Calculated properties

At the r2SCAN+rVV10 level, tetragonal Al5Ni2 (I4/mmm, tetragonal) shows an electronic DOS in a window of about ±0.2 eV centered on the Fermi energy of 0.309 states/eV per atom. According to GGA-PBEsol, Ba2PrSbO6 (Fm-3m) (+0.8% biaxial strain in the (110) plane) (remark: doubtful: the average over energy may be far from the value at the Fermi level itself, and can even change the other way) has an electronic DOS in a window of about ±0.2 eV centered on the Fermi energy of 0.574 states/eV per atom. According to r²SCAN, tetragonal Ti3Hf2N5 (I4/mmm, tetragonal) (+2.25% uniaxial strain parallel to [100]) has an electronic DOS in a window of about ±0.2 eV centered on the Fermi energy of 0.370 states/eV per atom. At the LDA level, rhombohedral Fe5Mn2 (R-3m, rhombohedral) (+1.5% uniaxial strain parallel to [0001]) (remark: doubtful) shows an electronic DOS in a window of about ±0.2 eV centered on the Fermi energy of 1.744 states/eV per atom. According to LDA, 1T-platinum diselenide (P-3m1, trigonal) (-4.5% equibiaxial strain in (0001), other strain components zero) has an electronic DOS in a window of about ±0.2 eV centered on the Fermi energy of 0.283 states/eV per atom. At the GGA-PBEsol level, orthorhombic W5Ti2 (Fmmm, orthorhombic) shows an electronic DOS in a window of about ±0.2 eV centered on the Fermi energy of 0.839 states/eV per atom. At the revPBE level, TiPdZn2 (Fm-3m) (+2.4% uniaxial strain along [110], other dimensions held) shows an electronic DOS in a window of about ±0.2 eV centered on the Fermi energy of 0.520 states/eV per atom and a Fermi-surface average of v_F of 3.088 10⁵ m/s. According to r²SCAN, cubic PbAgLi2 (F-43m, cubic) has an electronic DOS in a window of about ±0.2 eV centered on the Fermi energy of 0.261 states/eV per atom and a Fermi-surface average of v_F of 10.41 10⁵ m/s. At the r2SCAN+rVV10 level, Si4GeSn3 (P2) shows an electronic DOS in a window of about ±0.2 eV centered on the Fermi energy of 0.016 states/eV per atom. According to GGA-PBE, tetragonal Co2EuGe2 (I4/mmm, tetragonal) (remark: doubtful) has an electronic DOS in a window of about ±0.2 eV centered on the Fermi energy of 1.140 states/eV per atom and a spin polarization P close to the Fermi level of 52.53 %. At the LDA (VWN) level, cubic Fe4C (Pm-3m, cubic) (using the V4C cell parameters) shows an electronic DOS in a window of about ±0.2 eV centered on the Fermi energy of 1.311 states/eV per atom, a spin polarization P close to the Fermi level of -35.46 % and a maximum local spin moment of 2.973 μB. At the GGA-PBEsol level, Pt2SiGe3 (Cm) (on the lattice of Sn2SiGe3) shows an electronic DOS in a window of about ±0.2 eV centered on the Fermi energy of 0.540 states/eV per atom. According to PBE+D3(BJ)-ATM, rocksalt titanium mononitride (Fm-3m, cubic) has an electronic DOS in a window of about ±0.2 eV centered on the Fermi energy of 0.413 states/eV per atom and a Fermi-surface average of v_F of 7.165 10⁵ m/s. At the WC level, HfTiN2 (Pmmn) shows an electronic DOS in a window of about ±0.2 eV centered on the Fermi energy of 0.370 states/eV per atom. According to GGA-PBEsol, Au2AgInSn (P-6m2) has an electronic DOS in a window of about ±0.2 eV centered on the Fermi energy of 0.346 states/eV per atom. At the GGA-PBE level, TaTi2VSi4 (Pmm2) shows an electronic DOS in a window of about ±0.2 eV centered on the Fermi energy of 0.580 states/eV per atom.